First-principles data

1. monoclinic InGaZnO<sub>4</sub> (space group P2/m), Mg<sub>Zn</sub>–Hf<sub>In</sub>, Ga and Zn ordered in rows, charge +1, on the In site with 6 O at 2.17 to 2.23 Å, atom: Mg with 5 O at 1.96 to 2.14 Å, part of the defect: r²SCAN ΔSCF (remark: such values missed their lab check, which had only other elements; the frozen core may make Mg's shifts 10 to 20% too large) Mg 2p BE shift referenced to the magnesium-on-zinc defect with charge 0 0.38 eV, initial-state term of ΔE<sub>B</sub>(Mg 2p) (reference: Mg on the Zn site, defect charge 0) 0.38 eV, core-hole screening contribution to the Mg 2p binding-energy shift with respect to substitutional Mg_Zn with charge 0 0.00 eV